SnO2 (P42/mnm) with Bi on 6.25% of the Sn sites (1.7×10²¹ cm⁻³), periodic array of neutral dopants, at the undoped r2SCAN lattice, no spin-orbit coupling by LAK on r²SCAN geometries (remark: not checked against measurements; its carriers are neither clearly free nor bound) -> computed mean energy of the majority-spin Bi s level in the gap (above the valence band edge) 1.46 eV, computed bottom of the majority-spin Bi s level in the gap (above the valence band edge) 0.970 eV, computed top of the majority-spin Bi s level in the gap (above the valence band edge) 1.59 eV, filling of the majority-spin Bi s level in the gap 99 %, share on Bi of the majority-spin Bi s level in the gap 32 %